Calculated properties

WNi in P4/mmm, -2.4% biaxial strain in the (001) plane | DFT-PBEsol | lowest ω_opt(Γ) (< 0 if imaginary): 176.1 1/cm
GeSb2O6 in P-31m | DFT (LDA) | lowest ω_opt(Γ) (< 0 if imaginary): 95.13 1/cm
KLaO2 in R-3m, no. 166, under 10 GPa pressure | DFT-PBEsol | lowest ω_opt(Γ) (< 0 if imaginary): -120.5 1/cm | orientationally averaged electronic relative permittivity εr,∞: 3.729 | orientationally averaged refractive index in the long-wavelength limit: 1.931
Al5Cu3Pt2 in P4/mmm, no. 123 | PET-OMat-S (machine-learned potential) | lowest ω_opt(Γ) (< 0 if imaginary): 53.33 1/cm
Ga5PAsSb3 in R3m | PET-OMat-S (machine-learned potential) | lowest ω_opt(Γ) (< 0 if imaginary): 34.35 1/cm
Sn2Ni2TiHf in Pmn21, no. 31, under biaxial strain of +3% in the (100) plane | DFT-PBE | lowest ω_opt(Γ) (< 0 if imaginary): 74.33 1/cm
AlNi2Co in R-3m, no. 166 | PET-OMat-S (machine-learned potential) | lowest ω_opt(Γ) (< 0 if imaginary): 103.9 1/cm
GeTi3O8 in P312, -4.5% uniaxial strain along [0001], other dimensions held | rigid-ion Morse (force field) | lowest ω_opt(Γ) (< 0 if imaginary): -85.67 1/cm
ZrSiC2 in R3m, no. 160 | DFT-r2SCAN | lowest ω_opt(Γ) (< 0 if imaginary): 143.9 1/cm | orientationally averaged electronic relative permittivity εr,∞: 12.36 | orientationally averaged refractive index in the long-wavelength limit: 3.515
PtO2, two-dimensional crystal | rSCAN | lowest ω_opt(Γ) (< 0 if imaginary): 506.0 1/cm
TaBiPb2O6 in Pmm2, no. 25 | rVV10 | lowest ω_opt(Γ) (< 0 if imaginary): -127.1 1/cm
AlB2 in P6/mmm, +2.25% biaxial strain in the (10-10) plane | WC | lowest ω_opt(Γ) (< 0 if imaginary): 258.5 1/cm
2H-MoTe2, under biaxial strain of -2% in the (0001) plane | rev-vdW-DF2 | lowest ω_opt(Γ) (< 0 if imaginary): 25.19 1/cm
Ga2AsSb in Pmn21 | PET-OMat-S (machine-learned potential) | lowest ω_opt(Γ) (< 0 if imaginary): 51.56 1/cm
NbInBa2O6 in P4/mmm, no. 123 | DFT-PBEsol | lowest ω_opt(Γ) (< 0 if imaginary): -203.4 1/cm
BiCoTi in F-43m, no. 216, in the ZrCoBi lattice | DFT-PBEsol | lowest ω_opt(Γ) (< 0 if imaginary): 175.9 1/cm
NbMo7N8 in P3m1 | PET-OMat-S (machine-learned potential) | lowest ω_opt(Γ) (< 0 if imaginary): -68.97 1/cm
In2AsSb in P-4m2, no. 115 | PBE+D4 | lowest ω_opt(Γ) (< 0 if imaginary): 38.69 1/cm
half-Heusler BiPtY, uniaxial ε_[001] = +1.6%, ε⊥ = 0 | MACE-MPA-0+D3(BJ) (machine-learned potential) | lowest ω_opt(Γ) (< 0 if imaginary): 117.1 1/cm
MnBr2 in P42/mnm, no. 136 | vdW-DF-C09 (remark: not the ground state) | lowest ω_opt(Γ) (< 0 if imaginary): -36.57 1/cm
2H-WSe2, uniaxial ε_[0001] = -3.6%, ε⊥ = 0 | GFN1-xTB (tight binding) | lowest ω_opt(Γ) (< 0 if imaginary): 32.44 1/cm
CdI2-type MgI2, under biaxial strain of -0.8% in the (0001) plane | r2SCAN+D3(BJ) | lowest ω_opt(Γ) (< 0 if imaginary): 67.02 1/cm
cubic CaRbBr3 | PBE+D3(BJ) | lowest ω_opt(Γ) (< 0 if imaginary): 18.91 1/cm
PtAs2 in Pa-3 | MACE-MPA-0 (machine-learned potential) | lowest ω_opt(Γ) (< 0 if imaginary): 98.87 1/cm
TiZrPb2S6 in Amm2, no. 38 | PET-OMat-S (machine-learned potential) | lowest ω_opt(Γ) (< 0 if imaginary): -32.20 1/cm
Sn2PbBaO6 in Pm, no. 6 | MACE-MPA-0 (machine-learned potential) | lowest ω_opt(Γ) (< 0 if imaginary): -42.55 1/cm
GeSi3 in Pmc21, no. 26, +2.25% shear deformation between [001] and [100] | Tersoff (force field) | lowest ω_opt(Γ) (< 0 if imaginary): 120.6 1/cm
cubic perovskite CaCsCl3 in Pm-3m, no. 221 | r2SCAN+rVV10 | lowest ω_opt(Γ) (< 0 if imaginary): 54.73 1/cm
SnSi2Ge3 in Imm2, no. 44, -0.5% uniaxial deformation along [001] | DFT-PBEsol | lowest ω_opt(Γ) (< 0 if imaginary): 61.40 1/cm
Zn3HgSe2Te2 in Pmm2, no. 25, +1% uniaxial deformation along [100] | Stillinger-Weber (force field) | lowest ω_opt(Γ) (< 0 if imaginary): 52.11 1/cm
wurtzite InN in P63mc, -1.5% biaxial strain in the (10-10) plane | GFN1-xTB (tight binding) | lowest ω_opt(Γ) (< 0 if imaginary): 66.49 1/cm
FeTaSe4, sheet | PET-MAD-S 1.6 (machine-learned potential) | lowest ω_opt(Γ) (< 0 if imaginary): 63.71 1/cm